Simulation summary

According to DFT (PBEsol), Ca3In6BiSb2 [C2/m] (remark: doubtful: the k-mesh, or the interpolation on it, may be too coarse) has a frequency of the highest optical mode at Γ in the computed cell of 182.6 cm^-1. At the SevenNet-l3i5+D3(BJ) (machine-learned potential) level, SeAsPO6F2 [P3] shows a frequency of the highest optical mode at Γ in the computed cell of 965.8 cm^-1 and a mixing enthalpy with respect to P-3 SeP2O6F2 and P-3 SeAs2O6F2 of -3.023 meV per atom.